{"compound": "rhombohedral SrPt₂In", "space_group": "R3̄m", "method": "r2SCAN", "shear modulus [GPa]": 30.1, "Young's modulus [GPa]": 78.2, "negative ratio of transverse to axial strain": 0.30, "ρ [g cm⁻³]": 10.2, "incompressibility K [GPa]": 60.1, "universal elastic anisotropy index": 1.2}
{"compound": "Ba2TiS4", "space_group": "P21/m", "method": "r2SCAN+rVV10", "shear modulus [GPa]": 16.1, "Young's modulus [GPa]": 41.7, "negative ratio of transverse to axial strain": 0.29, "ρ [g cm⁻³]": 3.84, "incompressibility K [GPa]": 30.9, "universal elastic anisotropy index": 2.1}
{"compound": "cubic ordered V₃In₀.₅Ga₀.₅", "space_group": "Pm3̄", "method": "r2SCAN", "shear modulus [GPa]": 61.1, "Young's modulus [GPa]": 157, "negative ratio of transverse to axial strain": 0.28, "ρ [g cm⁻³]": 6.79, "incompressibility K [GPa]": 121, "universal elastic anisotropy index": 0.07}
{"compound": "Co2Ni9Pd", "space_group": "P4/mmm", "method": "r2SCAN", "shear modulus [GPa]": 94.8, "Young's modulus [GPa]": 247, "negative ratio of transverse to axial strain": 0.30, "ρ [g cm⁻³]": 9.47, "incompressibility K [GPa]": 211, "universal elastic anisotropy index": 0.86}
{"compound": "Ti3V4Mo2", "space_group": "C2/m", "method": "r2SCAN", "shear modulus [GPa]": 55.7, "Young's modulus [GPa]": 148, "negative ratio of transverse to axial strain": 0.33, "ρ [g cm⁻³]": 6.57, "incompressibility K [GPa]": 146, "universal elastic anisotropy index": 0.45}
{"compound": "SnTe2", "space_group": "I-42d", "method": "r2SCAN+rVV10", "shear modulus [GPa]": 10.8, "Young's modulus [GPa]": 26.9, "negative ratio of transverse to axial strain": 0.24, "ρ [g cm⁻³]": 5.51, "incompressibility K [GPa]": 16.4, "universal elastic anisotropy index": 1.9}
{"compound": "rhombohedral Sc₄NiRh₂Ag", "space_group": "R3̄m", "method": "r2SCAN", "shear modulus [GPa]": 40.2, "Young's modulus [GPa]": 109, "negative ratio of transverse to axial strain": 0.35, "ρ [g cm⁻³]": 6.69, "incompressibility K [GPa]": 123, "universal elastic anisotropy index": 0.13}
{"compound": "cubic Hf₆Pd₇Ga₁₆", "space_group": "Fm3̄m", "method": "r2SCAN", "shear modulus [GPa]": 52.3, "Young's modulus [GPa]": 139, "negative ratio of transverse to axial strain": 0.33, "ρ [g cm⁻³]": 10.3, "incompressibility K [GPa]": 136, "universal elastic anisotropy index": 0.06}
{"compound": "orthorhombic CaYRh₂In₄", "space_group": "Amm2", "method": "r2SCAN", "shear modulus [GPa]": 28.0, "Young's modulus [GPa]": 75.6, "negative ratio of transverse to axial strain": 0.35, "ρ [g cm⁻³]": 7.54, "incompressibility K [GPa]": 84.2, "universal elastic anisotropy index": 2.3}
{"compound": "Hf2TiRh", "space_group": "P4/mmm", "method": "r2SCAN", "shear modulus [GPa]": 62.8, "Young's modulus [GPa]": 164, "negative ratio of transverse to axial strain": 0.31, "ρ [g cm⁻³]": 11.4, "incompressibility K [GPa]": 143, "universal elastic anisotropy index": 0.04}
{"compound": "orthorhombic Ti₃Nb₂Sn", "space_group": "Cmmm", "method": "r2SCAN", "shear modulus [GPa]": 56.2, "Young's modulus [GPa]": 148, "negative ratio of transverse to axial strain": 0.32, "ρ [g cm⁻³]": 6.96, "incompressibility K [GPa]": 135, "universal elastic anisotropy index": 0.47}
{"compound": "tetragonal Hf₂RuPdBi₂", "space_group": "I4̄2d", "method": "r2SCAN", "shear modulus [GPa]": 52.1, "Young's modulus [GPa]": 138, "negative ratio of transverse to axial strain": 0.32, "ρ [g cm⁻³]": 12.4, "incompressibility K [GPa]": 130, "universal elastic anisotropy index": 0.00}
{"compound": "orthorhombic Ho₂Ni₃Si₅", "space_group": "Ibam", "method": "r2SCAN", "shear modulus [GPa]": 84.3, "Young's modulus [GPa]": 212, "negative ratio of transverse to axial strain": 0.26, "ρ [g cm⁻³]": 7.31, "incompressibility K [GPa]": 147, "universal elastic anisotropy index": 0.19}
{"compound": "cubic MgPt₆Sb", "space_group": "Fm3̄m", "method": "r2SCAN", "shear modulus [GPa]": 61.8, "Young's modulus [GPa]": 169, "negative ratio of transverse to axial strain": 0.37, "ρ [g cm⁻³]": 17.3, "incompressibility K [GPa]": 212, "universal elastic anisotropy index": 0.32}
{"compound": "tetragonal Mg₂CuGa₈", "space_group": "P4/mmm", "method": "r2SCAN", "shear modulus [GPa]": 12.4, "Young's modulus [GPa]": 34.9, "negative ratio of transverse to axial strain": 0.41, "ρ [g cm⁻³]": 5.84, "incompressibility K [GPa]": 63.5, "universal elastic anisotropy index": 0.91}
{"compound": "orthorhombic KFe₂S₃", "space_group": "Cmcm", "method": "r2SCAN", "shear modulus [GPa]": 11.3, "Young's modulus [GPa]": 28.7, "negative ratio of transverse to axial strain": 0.27, "ρ [g cm⁻³]": 2.97, "incompressibility K [GPa]": 18.7, "universal elastic anisotropy index": 1.8, "experimental value": "density = 3.1 g/cm³ (rasvumite, measured specific gravity)"}
{"compound": "tetragonal La₂Rh₄CuSb₃", "space_group": "P4̄m2", "method": "r2SCAN", "shear modulus [GPa]": 37.4, "Young's modulus [GPa]": 102, "negative ratio of transverse to axial strain": 0.37, "ρ [g cm⁻³]": 8.98, "incompressibility K [GPa]": 128, "universal elastic anisotropy index": 0.53}
{"compound": "orthorhombic La₂Pd₂Si", "space_group": "Immm", "method": "r2SCAN", "shear modulus [GPa]": 27.6, "Young's modulus [GPa]": 75.4, "negative ratio of transverse to axial strain": 0.36, "ρ [g cm⁻³]": 7.73, "incompressibility K [GPa]": 92.6, "universal elastic anisotropy index": 0.58}
{"compound": "tetragonal HfCuSn₂", "space_group": "P4/nmm", "method": "r2SCAN", "shear modulus [GPa]": 42.8, "Young's modulus [GPa]": 113, "negative ratio of transverse to axial strain": 0.32, "ρ [g cm⁻³]": 10.1, "incompressibility K [GPa]": 105, "universal elastic anisotropy index": 0.24}
{"compound": "WRu6Al5", "space_group": "Cmmm", "method": "r2SCAN", "shear modulus [GPa]": 128, "Young's modulus [GPa]": 326, "negative ratio of transverse to axial strain": 0.27, "ρ [g cm⁻³]": 9.46, "incompressibility K [GPa]": 241, "universal elastic anisotropy index": 0.01}
{"compound": "tetragonal Ca₂Pt₃AgSi₄", "space_group": "P4̄m2", "method": "r2SCAN", "shear modulus [GPa]": 45.1, "Young's modulus [GPa]": 121, "negative ratio of transverse to axial strain": 0.34, "ρ [g cm⁻³]": 8.29, "incompressibility K [GPa]": 127, "universal elastic anisotropy index": 0.43}
{"compound": "tetragonal La₂In₈Al", "space_group": "P4/mmm", "method": "r2SCAN", "shear modulus [GPa]": 24.1, "Young's modulus [GPa]": 62.7, "negative ratio of transverse to axial strain": 0.30, "ρ [g cm⁻³]": 6.95, "incompressibility K [GPa]": 52.9, "universal elastic anisotropy index": 0.09}
{"compound": "tetragonal Mg₂PdAu", "space_group": "P4/mmm", "method": "r2SCAN", "shear modulus [GPa]": 34.3, "Young's modulus [GPa]": 92.2, "negative ratio of transverse to axial strain": 0.34, "ρ [g cm⁻³]": 8.81, "incompressibility K [GPa]": 98.2, "universal elastic anisotropy index": 2.8}
{"compound": "Fe5Zn", "space_group": "Cmmm", "method": "r2SCAN", "shear modulus [GPa]": 62.8, "Young's modulus [GPa]": 167, "negative ratio of transverse to axial strain": 0.33, "ρ [g cm⁻³]": 7.95, "incompressibility K [GPa]": 160, "universal elastic anisotropy index": 3.0}